First-principles data

LAK with a full core hole on r2SCAN geometries gives the O atom (of those within 4 Å) whose 1s level changes most at an O vacancy (charge 0) in amorphous In-Ga-Zn-O (In:Ga:Zn = 2:3:1) (remark: such values missed their lab check; a learned potential made the glass; some sites may ionize in a larger cell; some sites include a lasting rearrangement of the glass) a scatter (1σ) of the centroid of the O K-edge absorption (over 32 sites) of 0.30 eV, a centroid of the O K-edge absorption (over 528 to 548 eV, with 1 eV broadening, calibrated to ZnO's measured peak, mean over the 6 sites where it's bonded to 2 In and 1 Ga) of 538.46 eV, a centroid of the O K-edge absorption (over 528 to 548 eV, with 1 eV broadening, calibrated to ZnO's measured peak, mean over the 3 sites where it's bonded to 2 In, 1 Ga and 1 Zn) of 538.51 eV, a centroid of the O K-edge absorption (over 528 to 548 eV, with 1 eV broadening, calibrated to ZnO's measured peak, mean over the 3 sites where it's bonded to 3 In and 1 Zn) of 538.21 eV, a centroid of the O K-edge absorption (over 528 to 548 eV, with 1 eV broadening, calibrated to ZnO's measured peak, mean over the 5 sites where it's bonded to 1 In and 2 Ga) of 538.72 eV and a centroid of the O K-edge absorption (over 528 to 548 eV, with 1 eV broadening, calibrated to ZnO's measured peak, mean over the 4 sites where it's bonded to 1 In, 1 Ga and 1 Zn) of 538.28 eV.